First-principles data

surface reaction Ru(C$_{2}$H$_{5}$)* + H* = Ru* + C$_{2}$H$_{6}$* on the (10-15) facet of Ru
functional: rev-vdW-DF2
remark: this method puts whole depositions too far uphill
reaction energy with each species adsorbed separately: 0.50 eV